Simulation summary

Calculations on LiNbF6 in Fm-3m, #225 (gap: own, wavelength: 589, thickness: 500) with r²SCAN yield a Δn at 589 nm of 0.000 and an Abbe's number of 34.0.
Calculations on BaHgO2 in R-3m, #166 with an independent-particle absorption spectrum (r2SCAN+rVV10, shifted to HSE06's gap) yield a Δn at 589 nm of 0.324, a refractive index at 589 nm of 1.95 and a theoretical absorption onset offset E_onset − Eg of 0.08 eV.
Calculations on LiSrB3S6 in Cc with an independent-particle absorption spectrum (r2SCAN, shifted to HSE06's gap) yield a Δn at 589 nm of 0.421, a refractive index at 589 nm of 2.16 and a theoretical absorption onset offset E_onset − Eg of 0.11 eV.
With an independent-particle absorption spectrum (r2SCAN+rVV10, shifted to HSE06's gap), we obtain for Ba4AcSbTe4 in I4/mmm, #139 a Δn at 589 nm of 0.045, a refractive index at 589 nm of 2.82 and a theoretical absorption onset offset E_onset − Eg of 0.01 eV.
With an independent-particle absorption spectrum (r2SCAN+rVV10, shifted to HSE06's gap), we obtain for HgInGaSe2 in Pmn21, #31 a Δn at 589 nm of 0.198, a refractive index at 589 nm of 3.23 and a theoretical absorption onset offset E_onset − Eg of 0.37 eV.
With an independent-particle absorption spectrum (r2SCAN+rVV10, shifted to HSE06's gap), we obtain for AgSrTeF in P4/nmm, #129 a Δn at 589 nm of 0.068, a refractive index at 589 nm of 2.67 and a theoretical absorption onset offset E_onset − Eg of 0.04 eV.
With an independent-particle absorption spectrum (r2SCAN, shifted to HSE06's gap), we obtain for Zn4Al4Mo3O16 in P63mc, #186 a Δn at 589 nm of 0.274 and a refractive index at 589 nm of 2.34.
With an independent-particle absorption spectrum (r2SCAN, shifted to HSE06's gap), we obtain for TiSb2O5 in Pbcn, #60 a Δn at 589 nm of 0.120, a refractive index at 589 nm of 2.71 and a theoretical absorption onset offset E_onset − Eg of 0.09 eV.